An ordered monolayer of the phosphonic acid C11H26NO3P (R-PO(OH)2 → RPO3H* + H*, R = 11-aminoundecyl, H* on a surface anion) on pristine (-111) facet of monoclinic-phase ZrO2 (Γ = 4.51 molecules nm⁻², 2/cell) was studied in rev-vdW-DF2 (remark: this kind of calculation missed its lab check; such tilts were far too large; a proton has passed between the heads, so the equation gives their average form), where its mean tilt of the tails from the surface normal equals 35.5 degrees. Within rev-vdW-DF2, an ordered monolayer of the thiol C6H6S (R-SH → RS* + ½ H2, R = phenyl) on bare Ir(111) surface (Γ = 4.49 molecules nm⁻², 2/cell) (remark: this kind of calculation missed its lab check; such tilts were far too large) is found to have a mean tilt of the tails from the surface normal of 27 degrees. An ordered monolayer of the phosphonic acid C12H11O3P (R-PO(OH)2 → RPO3H* + ½ H2, R = biphenyl-4-yl) on bare RuAl(110) (3.19 molecules per nm², 2 per cell) was studied in rev-vdW-DF2 (remark: this kind of calculation missed its lab check; r2SCAN+rVV10's magnetism here may be an artefact; such tilts were far too large), where its mean tilt of the tails from the surface normal equals 46.5 degrees. An ordered monolayer of the amine C18H39N (R-NH2 → RNH2*, R = octadecyl) on bare Ta(110) surface (Γ = 5.21 molecules nm⁻², 2/cell) was studied in rev-vdW-DF2 (remark: this kind of calculation missed its lab check; such tilts were far too large), where its mean tilt of the tails from the surface normal equals 23.5 degrees. An ordered monolayer of the thiol C6HF5S (R-SH → RS* + H*, R = pentafluorophenyl, H* on a surface anion) on rutile TiO2, clean (110) surface (Γ = 3.49 molecules nm⁻², 2/cell) was studied in rev-vdW-DF2 (remark: this kind of calculation missed its lab check; sensitive to the slab's thickness; such tilts were far too large; not every molecule is bonded to the surface; protons moved, so the layer isn't quite the equation's product), where its mean tilt of the tails from the surface normal equals 49.5 degrees. Within rev-vdW-DF2, an ordered monolayer of the sulfonic acid C6H6O3S (R-SO3H → RSO3* + ½ H2, R = phenyl) on bare Al(111) surface (Γ = 4.15 molecules nm⁻², 2/cell) (remark: this kind of calculation missed its lab check; such tilts were far too large) is found to have a mean tilt of the tails from the surface normal of 22.5 degrees. An ordered monolayer of the silanetriol C11H27NO3Si (O-H* + R-Si(OH)3 → O-Si(OH)2R* + H2O, R = 11-aminoundecyl) on surface-hydroxylated alpha-Al2O3(0001) with bridged OH groups at an areal density of 15.3 nm⁻² (Γ = 3.41 molecules nm⁻², 2/cell) was studied in rev-vdW-DF2 (remark: this kind of calculation missed its lab check; such tilts were far too large; the silanes aren't cross-linked), where its mean tilt of the tails from the surface normal equals 49 degrees.